Computed values

| compound | space group | case | functional | remark | result |
|---|---|---|---|---|---|
| gas-phase reaction MoO2Cl2 + C6H5OH → MoO(OC6H5)(OH)Cl2 | - | second reactant: a molecular model of a phenolic hydroxyl; surface modeled: an oxidised carbon mask, or a resist | ωB97X-D3(BJ) | - | activation entropy ΔS‡ at 298 K and 1 bar for the singlet pathway from isolated reactants -179.1 J/(mol K); ZPE contribution to ΔH‡ relative to the separated reactants on the singlet surface -8.4 kJ mol⁻¹ |
| Ge(100)-(2×1), with one OH and one H on each dimer, and every OH on the same side of the row | - | band of the rock of CH3 bonded to N (mixed with the antisymmetric deformation of CH3 bonded to N; the highest in wavenumber of 3 such; 3 modes per cell) at the reacting site after the step O-H* + Hf(NMe2)4 → O-Hf(NMe2)3* + HNMe2, 1.3 nm² cell | DFT (PBEsol) | not checked against measurements; the product may have lower forms; rough, from few k-points | IR band intensity per simulation cell (sum over both field directions parallel to the surface) 150 km/mol |
| Na_i in amorphous Ta<sub>4</sub>N<sub>5</sub> | - | largest interstitial voids as initial sites, relaxed, arithmetic mean over sites | RPBE on r²SCAN geometries | not checked against measurements; a learned potential made the glass; the glass settled further at some sites | dissolution energy relative to bulk Na 0.40 eV |
| gas-phase reaction CoCl2(tmeda) + HF → CoFCl(tmeda) + HCl | - | tmeda: tetramethylethylenediamine | transition-state theory on ωB97M-V//PBE0-D3(BJ) | not checked against measurements; the saddle lies below the separated products; the barrier from the reactants' complex may be much higher | log10 of the rate per molecule in s⁻¹ at a co-reactant partial pressure of 100 Pa and 200 °C 1.3; log10 of the rate per molecule in s⁻¹ at a co-reactant partial pressure of 100 Pa and 300 °C 1.5; log10 of the rate per molecule in s⁻¹ at a co-reactant partial pressure of 100 Pa and 400 °C 1.6 |
| oxidative addition reaction Ru(CO)<sub>4</sub> + HCl → RuHCl(CO)<sub>4</sub> in the gas phase | - | - | ωB97X-D3(BJ) | - | first reactant's Hirshfeld charge on ruthenium 0.13 e; reacting Cl-H bond distance in reactant 2 1.28 Å; Mayer bond order of the second reactant's reacting chlorine–hydrogen bond 0.99; charge on the chlorine centre in the second reactant by Hirshfeld partitioning -0.13 e |
| 4H-SiC | P6<sub>3</sub>mc | nearest-neighbor Si<sub>C</sub>–H<sub>i</sub> pair, 4H polytype, charge 0, spin 1/2, on the hexagonal site of C, about Cs symmetry, nucleus: Si with 3 C at 1.87 Å and 1 Si at 2.15 Å, 2.5 Å from the atom with the most spin, mean of 2 alike | hybrid DFT (HSE06) | this charge is never the stable one; the isotropic part lacks core polarization | A<sub>iso</sub>(²⁹Si) -29.6 MHz; b(²⁹Si) (A∥ = a + 2b) -2.84 MHz |
| monoclinic HfO<sub>2</sub> | P2<sub>1</sub>/c | nearest-neighbor Si<sub>Hf</sub>–Sn<sub>Hf</sub> pair, charge state 0, C1 symmetry | RPBE at r²SCAN's lattice | - | average distance between the defect Si atom and 4 neighboring O atoms 1.698 Å |
| low-density amorphous InGaZnO<sub>4</sub> (4.75 g/cm³) | - | In atom (bonded to 5 O; to 6 O without the defect; 2.17 Å from the defect) at an O vacancy (charge +2; the missing O was bonded to 2 In, 1 Ga and 1 Zn; nearest metals Ga at 2.1 Å, In at 2.2 Å, In at 2.7 Å, Zn at 2.9 Å and Ga at 3.1 Å) | LAK on r²SCAN geometries | such values missed their lab check, which had only other elements; a learned potential made the glass; includes a lasting rearrangement of the glass | ¹¹⁵In C_Q 376 MHz |
| clean (110) facet of Mo | - | inhibitor layer of N,N-dimethylaniline (bound by PhNMe2 → C8H10N* + ½ H2), slab cell with a surface area of 1.54 nm² | rev-vdW-DF2//r²SCAN+rVV10 | r2SCAN+rVV10 missed its lab check on layers' densities and losses; its electronic state is in doubt | differential adsorption reaction energy per molecule, 2 → 2.6 molecules/nm² (negative = exothermic) 0.80 eV |
| amorphous In-Ga-Zn oxide (In:Ga:Zn = 3:1:2) | - | In atom (bonded to 6 O at 2.12 to 2.25 Å), defect-free, quenched sample 5 | DFT (r2SCAN) | such values missed their lab check, which had only other elements; a learned potential made the glass | ¹¹⁵In C_Q -173 MHz; electric-field-gradient (EFG) asymmetry η 0.76 |
| amorphous SiCN:H dielectric whose H atomic fraction is 21% (represented by Si<sub>46</sub>N<sub>32</sub>C<sub>26</sub>H<sub>28</sub>) | - | reaction Si-H + NH3 → Si-NH2 + H2 of one molecule with one Si-H bond, scission of one typical 1.49 Å bond, first shell of attacked Si: 1 H + 1 N + 2 C, of departing H: 1 Si | r²SCAN+rVV10 | barely checked against measurements; the glass is a bond-switching model; this glass's gap and easiest reactions may be those of defects; probably about 0.2 eV too low, to judge by coupled cluster on molecules; the highest of 2 saddles; a higher saddle may lie on the way | transition state energy E<sub>TS</sub> (referenced to the free gas and pristine glass) 1.75 eV |
| NO adsorbed on amorphous SiO2 with 4.1 Si-CH3 per nm² | - | coverage 0.69 per nm², reacted: CH3NO (with CH3 from the surface, on Si) | rev-vdW-DF2//r²SCAN+rVV10 | not checked against measurements; one small patch, and a learned potential made the glass; other products may be lower | ΔE<sub>ads</sub>, reactive, from the gas phase (exothermic < 0) -0.81 eV |